formula  space group  method  remark  formation energy [eV/atom]
AsSb3Se4Te2  Pm  r²SCAN+D3(BJ)  -  -0.15
ZnHg4Se2Te3  R3m  r2SCAN  -  -0.27
NbTa2Sb  P42/mmc  r2SCAN  -  -0.23
Ga4Pd4NbZr3  Cm  r2SCAN  -  -0.60
Ag3As  Pm-3m  PET-OMAD-S (machine-learned potential)  -  0.45
GaScO3  R-3c  MS0  -  -2.72
PbSc4Ge3  Cm  PET-OMAD-S (machine-learned potential)  -  -0.72
CdGa2Se2  R-3m  MS-PBEl  doubtful: it relaxed to a cell whose proportions differ from the given one's by over 8%  -0.31
ZnCu2Ti  F-43m  LAK  -  -0.08
InAgAu2Co  P3m1  LDA  doubtful: it includes the strain energy of another functional's geometry  0.19
Na4Ag2BrCl5  Cmmm  r2SCAN  -  -1.59
RbKAsOF5  Imm2  PBEsol  -  -2.37